DFT results

scalar-relativistic LDA run on isolated neutral O–Rh diatomic system, lowest electronic state found, relative to the separate atoms (remark: not checked against measurements) finished: pair interaction energy at an interatomic distance of 0.15 Å = 11739.5 eV, pair interaction energy at an interatomic distance of 0.2 Å = 6851.8 eV, pair interaction energy at an interatomic distance of 0.25 Å = 4266.5 eV, pair interaction energy at an interatomic distance of 0.3 Å = 2775.5 eV, pair interaction energy at an interatomic distance of 0.35 Å = 1885.7 eV, pair interaction energy at an interatomic distance of 0.4 Å = 1333.4 eV
scalar-relativistic CCSD(T) run on isolated neutral P–La diatomic system, lowest electronic state found, relative to the separate atoms (remark: not checked against measurements) finished: pair interaction energy at an interatomic distance of 1.1 Å = 108.8 eV, pair interaction energy at an interatomic distance of 1.2 Å = 73.75 eV, pair interaction energy at an interatomic distance of 1.3 Å = 49.03 eV, pair interaction energy at an interatomic distance of 1.4 Å = 31.67 eV, pair interaction energy at an interatomic distance of 1.5 Å = 19.77 eV, pair interaction energy at an interatomic distance of 1.8 Å = 2.654 eV
scalar-relativistic MP2 run on isolated neutral K–Zr diatomic system, lowest electronic state found, relative to the separate atoms (remark: not checked against measurements) finished: pair interaction energy at an interatomic distance of 0.9 Å = 204.6 eV, pair interaction energy at an interatomic distance of 1 Å = 133.9 eV, pair interaction energy at an interatomic distance of 1.1 Å = 90.25 eV, pair interaction energy at an interatomic distance of 1.2 Å = 61.54 eV, pair interaction energy at an interatomic distance of 1.3 Å = 42.42 eV, pair interaction energy at an interatomic distance of 1.4 Å = 29.51 eV
scalar-relativistic ωB97M-V run on isolated neutral As–Sb diatomic system, lowest electronic state found, relative to the separate atoms (remark: not checked against measurements) finished: pair interaction energy at an interatomic distance of 1.3 Å = 50.46 eV, pair interaction energy at an interatomic distance of 1.4 Å = 32.39 eV, pair interaction energy at an interatomic distance of 1.5 Å = 20.12 eV, pair interaction energy at an interatomic distance of 1.6 Å = 11.72 eV, pair interaction energy at an interatomic distance of 1.8 Å = 2.205 eV, pair interaction energy at an interatomic distance of 2 Å = -1.745 eV
scalar-relativistic ωB97M-V run on isolated neutral O–Cl diatomic system, lowest electronic state found, relative to the separate atoms (remark: not checked against measurements) finished: pair interaction energy at an interatomic distance of 0.8 Å = 68.44 eV, pair interaction energy at an interatomic distance of 0.9 Å = 35.70 eV, pair interaction energy at an interatomic distance of 1 Å = 17.44 eV, pair interaction energy at an interatomic distance of 1.1 Å = 7.358 eV, pair interaction energy at an interatomic distance of 1.2 Å = 1.894 eV, pair interaction energy at an interatomic distance of 1.3 Å = -0.949 eV
scalar-relativistic LDA run on isolated neutral K–Ti diatomic system, lowest electronic state found, relative to the separate atoms (remark: not checked against measurements) finished: pair interaction energy at an interatomic distance of 0.5 Å = 877.6 eV, pair interaction energy at an interatomic distance of 0.6 Å = 524.1 eV, pair interaction energy at an interatomic distance of 0.7 Å = 318.5 eV, pair interaction energy at an interatomic distance of 0.8 Å = 190.6 eV, pair interaction energy at an interatomic distance of 0.9 Å = 118.8 eV, pair interaction energy at an interatomic distance of 1 Å = 79.15 eV
scalar-relativistic MP2 run on an isolated pair of neutral O and Nb atoms, lowest electronic state found, relative to the separate atoms (remark: not checked against measurements) finished: pair interaction energy at an interatomic distance of 0.7 Å = 215.4 eV, pair interaction energy at an interatomic distance of 0.8 Å = 118.6 eV, pair interaction energy at an interatomic distance of 0.9 Å = 64.30 eV, pair interaction energy at an interatomic distance of 1 Å = 33.75 eV, pair interaction energy at an interatomic distance of 1.1 Å = 16.03 eV, pair interaction energy at an interatomic distance of 1.2 Å = 5.361 eV
scalar-relativistic Hartree-Fock run on isolated neutral La–Hf diatomic system, lowest electronic state found, relative to the separate atoms (remark: not checked against measurements) finished: pair interaction energy at an interatomic distance of 0.9 Å = 489.2 eV, pair interaction energy at an interatomic distance of 1 Å = 313.6 eV
scalar-relativistic CCSD(T) run on isolated neutral Ni–Sb diatomic system, lowest electronic state found, relative to the separate atoms (remark: not checked against measurements) finished: pair interaction energy at an interatomic distance of 1.3 Å = 38.30 eV, pair interaction energy at an interatomic distance of 1.4 Å = 23.85 eV, pair interaction energy at an interatomic distance of 1.5 Å = 14.54 eV, pair interaction energy at an interatomic distance of 1.6 Å = 8.323 eV, pair interaction energy at an interatomic distance of 1.8 Å = 1.815 eV, pair interaction energy at an interatomic distance of 2 Å = -0.548 eV
scalar-relativistic Hartree-Fock run on an isolated pair of neutral Au and Tl atoms, lowest electronic state found, relative to the separate atoms (remark: not checked against measurements) finished: pair interaction energy at an interatomic distance of 0.45 Å = 8311.9 eV, pair interaction energy at an interatomic distance of 0.5 Å = 5782.5 eV, pair interaction energy at an interatomic distance of 0.6 Å = 3044.9 eV, pair interaction energy at an interatomic distance of 0.7 Å = 1725.0 eV, pair interaction energy at an interatomic distance of 0.8 Å = 1020.1 eV, pair interaction energy at an interatomic distance of 0.9 Å = 625.1 eV
scalar-relativistic PBE0 run on isolated neutral Kr–La diatomic system, lowest electronic state found, relative to the separate atoms (remark: not checked against measurements) finished: pair interaction energy at an interatomic distance of 1.4 Å = 61.37 eV, pair interaction energy at an interatomic distance of 1.5 Å = 43.45 eV, pair interaction energy at an interatomic distance of 1.6 Å = 30.93 eV, pair interaction energy at an interatomic distance of 1.8 Å = 15.63 eV, pair interaction energy at an interatomic distance of 2 Å = 7.925 eV, pair interaction energy at an interatomic distance of 2.2 Å = 4.008 eV
scalar-relativistic Hartree-Fock run on isolated neutral Sb–Cs diatomic system, lowest electronic state found, relative to the separate atoms (remark: not checked against measurements) finished: pair interaction energy at an interatomic distance of 1.4 Å = 77.49 eV, pair interaction energy at an interatomic distance of 1.5 Å = 55.56 eV, pair interaction energy at an interatomic distance of 1.6 Å = 39.91 eV, pair interaction energy at an interatomic distance of 1.8 Å = 20.72 eV, pair interaction energy at an interatomic distance of 2 Å = 11.02 eV, pair interaction energy at an interatomic distance of 2.2 Å = 6.161 eV
scalar-relativistic MP2 run on isolated neutral Li–Mn diatomic system, lowest electronic state found, relative to the separate atoms (remark: not checked against measurements) finished: pair interaction energy at an interatomic distance of 0.07 Å = 9426.7 eV, pair interaction energy at an interatomic distance of 0.1 Å = 5560.4 eV, pair interaction energy at an interatomic distance of 0.125 Å = 3912.3 eV, pair interaction energy at an interatomic distance of 0.15 Å = 2892.3 eV, pair interaction energy at an interatomic distance of 0.2 Å = 1714.6 eV, pair interaction energy at an interatomic distance of 0.25 Å = 1076.5 eV
scalar-relativistic r2SCAN run on isolated neutral N–Ir diatomic system, lowest electronic state found, relative to the separate atoms (remark: not checked against measurements; lacks spin-orbit coupling, which matters here) finished: pair interaction energy at an interatomic distance of 1.4 Å = -3.742 eV, pair interaction energy at an interatomic distance of 1.5 Å = -5.272 eV
scalar-relativistic Hartree-Fock run on isolated neutral Mn–Hg diatomic system, lowest electronic state found, relative to the separate atoms (remark: not checked against measurements) finished: pair interaction energy at an interatomic distance of 1.3 Å = 56.85 eV, pair interaction energy at an interatomic distance of 1.4 Å = 39.14 eV, pair interaction energy at an interatomic distance of 1.5 Å = 26.84 eV, pair interaction energy at an interatomic distance of 1.6 Å = 18.59 eV, pair interaction energy at an interatomic distance of 1.8 Å = 9.180 eV, pair interaction energy at an interatomic distance of 2 Å = 4.739 eV
scalar-relativistic ωB97M-V run on isolated neutral O–Ca diatomic system, lowest electronic state found, relative to the separate atoms (remark: not checked against measurements) finished: pair interaction energy at an interatomic distance of 1.4 Å = -0.531 eV, pair interaction energy at an interatomic distance of 1.5 Å = -2.405 eV
scalar-relativistic PBE0 run on an isolated pair of neutral Mg and As atoms, lowest electronic state found, relative to the separate atoms (remark: not checked against measurements) finished: pair interaction energy at an interatomic distance of 0.5 Å = 798.7 eV, pair interaction energy at an interatomic distance of 0.6 Å = 469.8 eV, pair interaction energy at an interatomic distance of 0.7 Å = 276.2 eV, pair interaction energy at an interatomic distance of 0.8 Å = 164.2 eV, pair interaction energy at an interatomic distance of 0.9 Å = 101.5 eV, pair interaction energy at an interatomic distance of 1 Å = 65.59 eV
scalar-relativistic MP2 run on isolated neutral V–I diatomic system, lowest electronic state found, relative to the separate atoms (remark: not checked against measurements) finished: pair interaction energy at an interatomic distance of 0.4 Å = 3719.3 eV, pair interaction energy at an interatomic distance of 0.45 Å = 2704.4 eV, pair interaction energy at an interatomic distance of 0.5 Å = 1990.9 eV, pair interaction energy at an interatomic distance of 0.6 Å = 1089.5 eV, pair interaction energy at an interatomic distance of 0.7 Å = 639.7 eV, pair interaction energy at an interatomic distance of 0.8 Å = 402.9 eV
scalar-relativistic CCSD(T) run on an isolated pair of neutral Mg and Rh atoms, lowest electronic state found, relative to the separate atoms (remark: not checked against measurements) finished: pair interaction energy at an interatomic distance of 0.5 Å = 1042.4 eV, pair interaction energy at an interatomic distance of 0.6 Å = 588.1 eV, pair interaction energy at an interatomic distance of 0.7 Å = 355.2 eV, pair interaction energy at an interatomic distance of 0.8 Å = 222.8 eV, pair interaction energy at an interatomic distance of 0.9 Å = 142.0 eV, pair interaction energy at an interatomic distance of 1 Å = 90.06 eV
scalar-relativistic LDA run on isolated neutral B–Se diatomic system, lowest electronic state found, relative to the separate atoms (remark: not checked against measurements) finished: pair interaction energy at an interatomic distance of 0.35 Å = 1011.0 eV, pair interaction energy at an interatomic distance of 0.4 Å = 721.6 eV, pair interaction energy at an interatomic distance of 0.45 Å = 518.0 eV, pair interaction energy at an interatomic distance of 0.5 Å = 377.6 eV, pair interaction energy at an interatomic distance of 0.6 Å = 212.1 eV, pair interaction energy at an interatomic distance of 0.7 Å = 127.3 eV
scalar-relativistic LDA run on isolated neutral He–Ge diatomic system, lowest electronic state found, relative to the separate atoms (remark: not checked against measurements) finished: pair interaction energy at an interatomic distance of 0.3 Å = 537.0 eV, pair interaction energy at an interatomic distance of 0.35 Å = 368.9 eV, pair interaction energy at an interatomic distance of 0.4 Å = 264.9 eV, pair interaction energy at an interatomic distance of 0.45 Å = 196.7 eV, pair interaction energy at an interatomic distance of 0.5 Å = 149.4 eV, pair interaction energy at an interatomic distance of 0.6 Å = 88.64 eV
scalar-relativistic Hartree-Fock run on an isolated pair of neutral Ni atoms, lowest electronic state found, relative to the separate atoms (remark: not checked against measurements) finished: pair interaction energy at an interatomic distance of 0.6 Å = 624.6 eV, pair interaction energy at an interatomic distance of 0.7 Å = 355.8 eV, pair interaction energy at an interatomic distance of 0.8 Å = 216.3 eV, pair interaction energy at an interatomic distance of 0.9 Å = 132.1 eV, pair interaction energy at an interatomic distance of 1 Å = 81.83 eV, pair interaction energy at an interatomic distance of 1.1 Å = 52.47 eV
scalar-relativistic CCSD(T) run on isolated neutral Y–Tl diatomic system, lowest electronic state found, relative to the separate atoms (remark: not checked against measurements; lacks spin-orbit coupling, which matters here) finished: pair interaction energy at an interatomic distance of 1.8 Å = 13.05 eV, pair interaction energy at an interatomic distance of 2 Å = 6.002 eV, pair interaction energy at an interatomic distance of 2.4 Å = 0.287 eV, pair interaction energy at an interatomic distance of 2.6 Å = -0.652 eV
scalar-relativistic LDA run on isolated neutral Na–Si diatomic system, lowest electronic state found, relative to the separate atoms (remark: not checked against measurements) finished: pair interaction energy at an interatomic distance of 2.4 Å = -1.482 eV
scalar-relativistic LDA run on isolated neutral V–Sb diatomic system, lowest electronic state found, relative to the separate atoms (remark: not checked against measurements) finished: pair interaction energy at an interatomic distance of 0.6 Å = 1052.2 eV, pair interaction energy at an interatomic distance of 0.7 Å = 605.9 eV, pair interaction energy at an interatomic distance of 0.8 Å = 374.0 eV, pair interaction energy at an interatomic distance of 0.9 Å = 243.4 eV, pair interaction energy at an interatomic distance of 1 Å = 161.5 eV, pair interaction energy at an interatomic distance of 1.1 Å = 106.8 eV
scalar-relativistic Hartree-Fock run on isolated neutral Al–Y diatomic system, lowest electronic state found, relative to the separate atoms (remark: not checked against measurements) finished: pair interaction energy at an interatomic distance of 1.1 Å = 76.39 eV, pair interaction energy at an interatomic distance of 1.2 Å = 52.97 eV, pair interaction energy at an interatomic distance of 1.3 Å = 36.17 eV, pair interaction energy at an interatomic distance of 1.4 Å = 24.94 eV, pair interaction energy at an interatomic distance of 1.5 Å = 17.50 eV, pair interaction energy at an interatomic distance of 1.6 Å = 12.55 eV
scalar-relativistic LDA run on isolated neutral Si–Ru diatomic system, lowest electronic state found, relative to the separate atoms (remark: not checked against measurements) finished: pair interaction energy at an interatomic distance of 0.2 Å = 11096.1 eV, pair interaction energy at an interatomic distance of 0.25 Å = 6792.1 eV, pair interaction energy at an interatomic distance of 0.3 Å = 4450.1 eV, pair interaction energy at an interatomic distance of 0.35 Å = 3090.3 eV, pair interaction energy at an interatomic distance of 0.4 Å = 2209.1 eV, pair interaction energy at an interatomic distance of 0.45 Å = 1580.1 eV
scalar-relativistic MP2 run on an isolated pair of neutral C and Na atoms, lowest electronic state found, relative to the separate atoms (remark: not checked against measurements) finished: pair interaction energy at an interatomic distance of 0.7 Å = 66.17 eV, pair interaction energy at an interatomic distance of 0.8 Å = 41.69 eV, pair interaction energy at an interatomic distance of 0.9 Å = 27.42 eV, pair interaction energy at an interatomic distance of 1 Å = 18.89 eV, pair interaction energy at an interatomic distance of 1.1 Å = 13.37 eV, pair interaction energy at an interatomic distance of 1.2 Å = 9.521 eV
scalar-relativistic LDA run on an isolated pair of neutral Mn and Au atoms, lowest electronic state found, relative to the separate atoms (remark: not checked against measurements) finished: pair interaction energy at an interatomic distance of 0.7 Å = 737.2 eV, pair interaction energy at an interatomic distance of 0.8 Å = 422.4 eV, pair interaction energy at an interatomic distance of 0.9 Å = 251.3 eV, pair interaction energy at an interatomic distance of 1 Å = 153.5 eV, pair interaction energy at an interatomic distance of 1.1 Å = 95.47 eV, pair interaction energy at an interatomic distance of 1.2 Å = 60.40 eV
scalar-relativistic CCSD(T) run on isolated neutral Nb–Rh diatomic system, lowest electronic state found, relative to the separate atoms (remark: not checked against measurements; less sure, as one determinant describes the pair poorly) finished: pair interaction energy at an interatomic distance of 1.6 Å = 2.754 eV, pair interaction energy at an interatomic distance of 1.8 Å = -3.139 eV, pair interaction energy at an interatomic distance of 2 Å = -4.532 eV
scalar-relativistic CCSD(T) run on isolated neutral Sr–Te diatomic system, lowest electronic state found, relative to the separate atoms (remark: not checked against measurements) finished: pair interaction energy at an interatomic distance of 0.9 Å = 382.3 eV, pair interaction energy at an interatomic distance of 1 Å = 252.3 eV, pair interaction energy at an interatomic distance of 1.1 Å = 172.2 eV, pair interaction energy at an interatomic distance of 1.2 Å = 119.8 eV, pair interaction energy at an interatomic distance of 1.3 Å = 83.56 eV, pair interaction energy at an interatomic distance of 1.4 Å = 58.24 eV
scalar-relativistic PBE0 run on isolated neutral Co–As diatomic system, lowest electronic state found, relative to the separate atoms (remark: not checked against measurements) finished: pair interaction energy at an interatomic distance of 1.2 Å = 36.33 eV, pair interaction energy at an interatomic distance of 1.3 Å = 21.94 eV, pair interaction energy at an interatomic distance of 1.4 Å = 12.91 eV, pair interaction energy at an interatomic distance of 1.5 Å = 7.281 eV, pair interaction energy at an interatomic distance of 1.6 Å = 3.573 eV, pair interaction energy at an interatomic distance of 1.8 Å = -0.184 eV